Calculated properties

## PtSe2, sheet
GFN1-xTB (tight binding) results
maximum phonon frequency at Γ (simulation cell): 218.4 cm-1

## monoclinic ordered CdSe0.5S0.25Te0.25 (space group Pm, No. 6)
DFT (r2SCAN) results
maximum phonon frequency at Γ (simulation cell): 260.1 cm-1
mixing energy relative to Cd4Se3Te and Cd4S3Te in the Pmm2 structure: 2.979 meV atom⁻¹

## inverse perovskite OPbSr3
PBE+D3(BJ) results
maximum phonon frequency at Γ (simulation cell): 251.6 cm-1

## tetragonal ordered PbSe0.5S0.5 (space group P4/mmm, No. 123)
PET-OMAD-S (machine-learned potential) results
maximum phonon frequency at Γ (simulation cell): 92.47 cm-1
mixing energy relative to PbS and PbSe in the Fm-3m structure: 11.04 meV atom⁻¹

## HfNbZrTiO8 (space group I-4)
MACE-MPA-0 (machine-learned potential) results
maximum phonon frequency at Γ (simulation cell): 672.4 cm-1

## orthorhombic ordered Ta0.5Nb1.5Se8I (space group I222, No. 23)
MACE-MPA-0 (machine-learned potential) results
maximum phonon frequency at Γ (simulation cell): 277.8 cm-1
mixing energy relative to Ta2Se8I and Nb2Se8I in the I422 structure: -1.914 meV atom⁻¹

## cubic ordered MgSe0.75S0.25 (space group Pm-3m, No. 221)
DFT (LDA) results
remark: doubtful
maximum phonon frequency at Γ (simulation cell): 267.8 cm-1

## orthorhombic ordered YAl0.5In0.5N2 (space group Pmm2, No. 25)
PET-OMAD-S (machine-learned potential) results
maximum phonon frequency at Γ (simulation cell): 619.1 cm-1

## LaScBi2Al4O12 (space group P-42m)
SevenNet-0+D3(BJ) (machine-learned potential) results
maximum phonon frequency at Γ (simulation cell): 797.5 cm-1

## rock-salt NSc
DFT (r2SCAN) results
maximum phonon frequency at Γ (simulation cell): 550.1 cm-1

## cubic ordered PbTe0.25S0.75 (space group Pm-3m, No. 221)
DFT (r2SCAN) results
maximum phonon frequency at Γ (simulation cell): 113.4 cm-1

## monoclinic ordered ZrSn0.5Ge0.5SiN4 (space group Pm, No. 6)
MACE-MPA-0 (machine-learned potential) results
maximum phonon frequency at Γ (simulation cell): 762.1 cm-1

## InSe (space group Pnnm)
DFT (PBEsol) results
maximum phonon frequency at Γ (simulation cell): 223.0 cm-1

## monoclinic GeN8Si4Zr (space group Pm, No. 6)
MACE-MPA-0+D3(BJ) (machine-learned potential) results
maximum phonon frequency at Γ (simulation cell): 945.6 cm-1

## monoclinic ordered LiSbSe1.5S0.5 (space group Pm, No. 6)
DFT (PBE) results
maximum phonon frequency at Γ (simulation cell): 238.2 cm-1

## cubic Pb3S4Sn (space group Pm-3m, No. 221)
PET-OMAD-S (machine-learned potential) results
maximum phonon frequency at Γ (simulation cell): 120.5 cm-1

## Pb2TeS (space group P4/mmm)
DFT (PBE) results
maximum phonon frequency at Γ (simulation cell): 97.78 cm-1

## altaite (PbTe)
DFT (PBEsol) results
maximum phonon frequency at Γ (simulation cell): 81.34 cm-1

## monoclinic ordered Cd0.25Hg0.75SbS2Cl (space group Pm, No. 6)
PET-OMat-S+D3(BJ) (machine-learned potential) results
maximum phonon frequency at Γ (simulation cell): 339.2 cm-1
mixing energy relative to CdSbS2Cl and HgSbS2Cl in the Pnma structure: 1.730 meV atom⁻¹

## AlGa3N4 (space group Pm-3m)
DFT (PBEsol) results
maximum phonon frequency at Γ (simulation cell): 603.0 cm-1
mixing energy relative to AlN and GaN in the Fm-3m structure: 25.22 meV atom⁻¹

## cubic ordered Al0.75Ga0.25Sb (space group P-43m, No. 215)
DFT (PBE) results
maximum phonon frequency at Γ (simulation cell): 318.9 cm-1
mixing energy relative to GaSb and AlSb in the F-43m structure: 2.535 meV atom⁻¹

## orthorhombic B2K3NbO12Ta2 (space group Amm2, No. 38)
MACE-MPA-0 (machine-learned potential) results
maximum phonon frequency at Γ (simulation cell): 1279 cm-1
mixing energy relative to K3B2Ta3O12 and K3B2Nb3O12 in the P-62m structure: 0.464 meV atom⁻¹

## cubic AgBr6CsInRb (space group F-43m, No. 216)
DFT (PBEsol) results
maximum phonon frequency at Γ (simulation cell): 173.4 cm-1

## Sr2ZrTiO6 (space group P4mm)
DFT (PBEsol) results
maximum phonon frequency at Γ (simulation cell): 810.8 cm-1

## Ta2VNbO10 (space group Amm2)
PET-OMat-S (machine-learned potential) results
maximum phonon frequency at Γ (simulation cell): 976.9 cm-1

## orthorhombic Al2InN4Y (space group Pmmm, No. 47)
PET-OMAD-S (machine-learned potential) results
maximum phonon frequency at Γ (simulation cell): 695.7 cm-1

## monoclinic O8SiSn2Zr (space group Cm, No. 8)
rigid-ion Morse (force field) results
maximum phonon frequency at Γ (simulation cell): 1007 cm-1

## ordered MgSbSe1.5S1.5, freestanding sheet
DFT (PBE) results
maximum phonon frequency at Γ (simulation cell): 349.0 cm-1